Calculated properties

A neutral cadmium vacancy in beta-H2CdO2 ((0001) biaxial strain ε = -1.6% (indexed on the ordered crystal's axes), 45 atoms per cell, elemental reference states) was studied in MACE-MPA-0+D3(BJ) (machine-learned potential), where its E_f equals 3.11 eV.